When an In atom (neighbours O at 2.10, 2.12, 2.15 and 2.21 Å; H at 1.80 Å; nearest metal Zn at 3.03 Å; 1.8 Å from the defect) at an O vacancy with one H 2.4 Å away (charge 0; as H on metal; the missing O was bonded to 2 In, 1 Ga and 1 Zn; the metals nearest to the vacant site are In at 2.0 Å, In at 2.1 Å, Ga at 2.2 Å, Zn at 2.5 Å and Zn at 3.6 Å) in amorphous mixed oxide of indium, gallium and zinc in the atomic proportions 1:3:2 is calculated with r2SCAN (remark: a learned potential made the glass; this form is never the stable one in HSE06), the atomic s spin population ρ_s in the PAW sphere is 0.003 electrons, the p-orbital spin population in the atom's PAW sphere is 0.007 electrons and the d component of the site-projected spin magnetisation (PAW sphere) is 0.002 electrons. We ran harmonic transition-state theory on rev-vdW-DF2 on Mo((CH3)3CN)2(N(CH3)2)2* → Mo((CH3)3CN)(N(CH3)2)2* + (CH3)3CN* on Mo(110) with 4.6 CO/nm² preadsorbed (surface cell area 1.75 nm²) (remark: this method missed its lab check on clean surfaces' barriers; may be too fast, as any rise to the separated fragments isn't counted) and found that its log10 of the forward rate coefficient in s⁻¹ at 200 °C is 5.5, its log10 of the forward rate coefficient in s⁻¹ at 300 °C is 6.9 and its log10 of the forward rate coefficient in s⁻¹ at 400 °C is 7.8. We ran LDA on r2SCAN+rVV10 geometries on the short-circuited Ru(0001)/Pca2_1-ZrO2(111)/Ru(0001) heterostructure (6 cation planes thick, hcp Ru strained to fit the film, abrupt single-domain model, polarization counted from cubic fluorite, with 1/2 O removed for each outermost cation at its top interface, polarized toward the top interface) (remark: not checked against measurements) and found that its change in electron barrier height at the top interface relative to the stoichiometric interface is -0.39 eV. When a complex of a C substitutional on O and H at an interstitial site in ordered Hf0.5Zr0.5O2 (Pc) (O site, CN = 2 Hf + 2 Zr, ⟨d⟩ = 2.19 Å, M = 1 μB (q = -2) and 0 μB (q = -3), metastable geometry for q = -2) is calculated with r2SCAN (remark: one charge is never the lowest (negative U); such energies were too low in their lab check), the E_em^vert (e⁻ capture, initial q = -2) is 1.30 eV and the vertical photoionisation energy for electron release from charge state -3 is 3.11 eV. We ran r2SCAN on a complex of a Ta substitutional on Zr and H at an interstitial site in baddeleyite (zirconium oxide) (defect charge of 0) and found that its q_Bader(O) for one atom 1.9 Å from the defect center (lower of 2 distinct values at this distance) is -1.32 e, its Bader charge on a single O atom at 1.9 Å from the defect centre, the higher of 2 distinct values there is -1.26 e, its Bader charge on a single O atom at 2.0 Å from the defect centre is -1.26 e, its Bader charge on a single O atom at 2.1 Å from the defect centre is -1.33 e, its Bader charge on a single Zr atom at 2.7 Å from the defect centre is 2.65 e and its Bader charge on a single O atom at 2.8 Å from the defect centre is -1.28 e. When a Ga atom (bonded to 4 O; 3.71 Å from the defect) at an O vacancy holding one H (charge -1; as H on metal; the missing O was bonded to 1 In, 1 Ga and 1 Zn; nearest metals Ga at 1.8 Å, Zn at 2.1 Å, In at 2.6 Å, Zn at 3.0 Å and Ga at 3.2 Å) in amorphous mixed oxide of indium, gallium and zinc in the atomic proportions 1:2:1 is calculated with r2SCAN (remark: such values missed their lab check; a learned potential made the glass; it may ionize in a larger cell; metals trap two of the electrons, and in HSE06 such forms are almost never as stable as charge +1; the sign means little, as η is near 1), the nuclear quadrupole coupling constant C_Q of ⁷¹Ga is -17.1 MHz and the EFG asymmetry parameter η is 0.90. When the reaction O-H* + In(NMe2)3 → O-In(NMe2)2* + HNMe2 (first ligand exchange) on a-InGaZnO4 slab with a surface OH concentration of 6.9 per nm² (1.16 nm² supercell) is calculated with r2SCAN+rVV10 (remark: one patch of a glass that a learned potential made; so low a frequency is only rough), the lower bound on the imaginary frequency of the transition state is 110 1/cm. When an H atom (neighbours Zn at 1.76 Å (which has 4 O), In at 1.86 Å (4 O), In at 2.38 Å (5 O); nearest O at 2.43 and 2.46 Å) at an O vacancy with one H 2.7 Å away (charge 0; as H on metal; the missing O was bonded to 1 In and 3 Zn; the metals nearest to the vacant site are Zn at 1.8 Å, Zn at 1.9 Å, Zn at 1.9 Å, In at 2.6 Å and In at 2.9 Å) in amorphous In-Zn oxide (In:Zn = 1:2) is calculated with HSE06 on r2SCAN geometries (remark: a learned potential made the glass; it may ionize in a larger cell; this form is never the stable one in HSE06), the atomic s spin population ρ_s in the PAW sphere is 0.009 electrons.